Computed values

At the PBEsol level, NbMoSi4C6 (Pmm2, #25) (remark: without LO-TO splitting) shows a highest optical phonon frequency at Γ of 849 cm⁻¹.

At the MACE-MPA-0 (machine-learned potential) level, VAu (P4/nmm) (remark: without LO-TO splitting) shows a highest optical phonon frequency at Γ of 168 cm⁻¹.

According to HISS+SOC, Pb6S2SeTe3 (C2/m, #12) has a computed direct band gap of 0.403 eV.

At the vdW-DF2 level, MgIn3 (Fmmm, #69) shows an atomic volume of 29.6 A^3/atom.

At the WC level, MgCa2Pt2 (Immm, #71) shows a mean density of states in a window of roughly ±0.2 eV centred on EF of 0.409 states/eV per atom.

According to HSE06, Pd5Ag3 (Cmmm, #65) (remark: without LO-TO splitting) has a highest optical phonon frequency at Γ of 199 cm⁻¹.

According to PBEsol, Na2SrSe2 (P-3m1, #164) has an average high-frequency dielectric constant of 4.540, a zero-frequency electronic refractive index (directional average) of 2.131 and a birefringence Δn (ne − no) of -0.033.

According to HSE06+D3(BJ), RePtMo2S8 (P-6m2, #187) has a computed VBM–CBM gap of 0.00 eV.